Simulation summary

Formula; Space group; Case; Method; Remark; Result
uncovered (0001) face of ruthenium; -; "N atom (in C2H6N; bonded to 2 C, and to 2 Ru of the surface) of the adsorbed product of the step Hf(NMe2)4 → Hf(NMe2)3* + NMe2*, areal coverage of 0.99 per square nanometer"; r2SCAN on r2SCAN+rVV10 geometries; the product may have lower forms; "Bader charge of N (ground state) -1.08 e; Bader charge of N (with the core hole, counting its charge) -1.13 e; adsorbate's gain of Bader electrons with the core hole (which overstates the charge transfer) 0.71"
wurtzite AlN; P6_3mc, no. 186; interstitial H (H_i), in the q = +1 charge state; r2SCAN; -; "Bader charge of N (one atom 1.0 Å from the defect's centre) -1.95 e; Bader charge of Al (one atom 2.0 Å from the defect's centre) 2.38 e; Bader charge of Al (mean over 3 atoms 2.3 Å from the defect's centre) 2.40 e; Bader charge of N (one atom 2.5 Å from the defect's centre) -2.38 e; Bader charge of N (mean over 2 atoms 2.6 Å from the defect's centre) -2.38 e; Bader charge of N (mean over 6 atoms 3.2 Å from the defect's centre) -2.40 e"
β-Si3N4; P6_3/m, no. 176; interstitial C (C_i), in the q = +4 charge state; r2SCAN; -; "Bader charge of N (one atom 1.3 Å from the defect's centre) -1.80 e; Bader charge of N (mean over 2 atoms 1.4 Å from the defect's centre) -1.87 e; Bader charge of Si (mean over 2 atoms 2.2 Å from the defect's centre) 3.05 e; Bader charge of Si (mean over 2 atoms 2.6 Å from the defect's centre) 3.06 e; Bader charge of Si (mean over 2 atoms 2.8 Å from the defect's centre) 3.07 e; Bader charge of N (mean over 2 atoms 2.8 Å from the defect's centre) -2.30 e"
bare CoSi2(111) slab whose topmost trilayer is Si–Co–Si; -; N atom (bonded to O, and to 2 Si and Co of the surface) of intact adsorbed NO, areal coverage of 0.91 per square nanometer; r2SCAN on r2SCAN+rVV10 geometries; -; "Bader charge of N (ground state) -1.08 e; Bader charge of N (with the core hole, counting its charge) -0.97 e; adsorbate's gain of Bader electrons with the core hole (which overstates the charge transfer) 0.69"
dehydrated amorphous SiO2 with strained, exposed Si sites and 1.4 free OH/nm²; -; N atom (bonded to 2 C and Hf, and to Si of the surface) of intact adsorbed Hf(NEtMe)4, areal coverage of 0.69 per square nanometer; r2SCAN on r2SCAN+rVV10 geometries; "one small patch, and a learned potential made the glass; the surface is metastable, as it has a lower form; at best metastable, as a reacted form is lower"; "Bader charge of N (ground state) -1.45 e; Bader charge of N (with the core hole, counting its charge) -1.29 e; adsorbate's gain of Bader electrons with the core hole (which overstates the charge transfer) 0.16"
Hf; P6_3/mmc, no. 194; bound vacancy–nitrogen pair, N coordinated by 5 Hf; r2SCAN; -; "Bader charge of N -1.82 e; Bader volume of N 13.0 Å³"
hexagonal GaN; -; N-on-Ga antisite (NGa), in the q = 0 charge state; r2SCAN; -; "Bader charge of N (one atom 0.0 Å from the defect's centre) -0.01 e; Bader charge of N (mean over 2 atoms 1.5 Å from the defect's centre) -1.08 e; Bader charge of N (one atom 1.6 Å from the defect's centre) -1.08 e; Bader charge of N (one atom 2.7 Å from the defect's centre) -1.60 e; Bader charge of Ga (mean over 3 atoms 3.0 Å from the defect's centre) 1.60 e; Bader charge of Ga (mean over 6 atoms 3.1 Å from the defect's centre) 1.60 e"
amorphous Al2O3 surface with OH at an areal density of 7.2 nm⁻²; -; N atom (bonded to 2 H and C, and to Al of the surface) of intact adsorbed tBuNH2, areal coverage of 0.90 per square nanometer; r2SCAN on r2SCAN+rVV10 geometries; "one small patch, and a learned potential made the glass; the surface is metastable, as it has a lower form"; "Bader charge of N (ground state) -1.30 e; Bader charge of N (with the core hole, counting its charge) -1.31 e; adsorbate's gain of Bader electrons with the core hole (which overstates the charge transfer) 0.11"
2H-MoS2; P63/mmc; N on S's site next to O on S's site, 2H polytype, at the measured lattice, charge -1, atom: N with 3 Mo at 2.02 Å and 1 O at 2.39 Å, part of the defect; r2SCAN; -; Bader charge of N (ground state) -1.10 e
(111) face of TiN with NH filling all positions of the missing next nitrogen layer; -; "surface N atom (bonded to 3 Ti, and to Mo of the adsorbate; 0.1 Å above the adsorbate-free surface's top heavy atom) beside the adsorbed product of the step N-H* + MoO2Cl2 → N-MoO2Cl* + HCl, areal coverage of 1.08 per square nanometer"; r2SCAN on r2SCAN+rVV10 geometries; "an idealized termination; the product may have lower forms"; "Bader charge of N (ground state) -1.48 e; Bader charge of N (with the core hole, counting its charge) -1.29 e"
gaseous ethylamine (EtNH2); -; N atom (bonded to 2 H and C), in the isolated-molecule limit; r2SCAN on r2SCAN+rVV10 geometries; -; "Bader charge of N (ground state) -1.17 e; Bader charge of N (with the core hole, counting its charge) -1.15 e"
Si2N2O; Cmc21; vacancy of Si, charge -4, atom: N with 2 Si at 1.59 Å, 1.6 Å from the defect; r2SCAN; -; "Bader charge of N (ground state) -2.23 e; change in the Bader charge of N (from the perfect crystal) 0.08 e"
β-Ga2O3; C2/m, no. 12; interstitial N (N_i), charge -1, on the O site with 3 Ga at 1.84 to 1.94 Å, atom: N with 1 O at 1.44 Å and 3 Ga at 1.91 to 1.99 Å, part of the defect; r2SCAN; -; Bader charge of N (ground state) -0.88 e
NiAl; Pm-3m; N trapped at a vacancy of Al, N next to 2 Ni and 3 Al, one Ni atom moved from its own site to a site of Al; r2SCAN; -; "Bader charge of N -1.94 e; Bader volume of N 12.3 Å³"
half-monolayer (2×1) phase of O in triply coordinated sites on Mo(110); -; N atom (bonded to O and N, and to 2 Mo of the surface) of intact adsorbed N2O, areal coverage of 0.89 per square nanometer; r2SCAN on r2SCAN+rVV10 geometries; at best metastable, as a reacted form is lower; "Bader charge of N (ground state) -0.16 e; Bader charge of N (with the core hole, counting its charge) -0.46 e; adsorbate's gain of Bader electrons with the core hole (which overstates the charge transfer) 0.94"
bare Rh(111); -; "N atom (bonded to 2 C and Hf, and to Rh of the surface; one of 3 alike) of intact adsorbed Hf(NMe2)4, coverage 1.01 per nm²"; r2SCAN on r2SCAN+rVV10 geometries; -; "Bader charge of N (ground state) -1.19 e; Bader charge of N (with the core hole, counting its charge) -1.18 e; adsorbate's gain of Bader electrons with the core hole (which overstates the charge transfer) 0.66"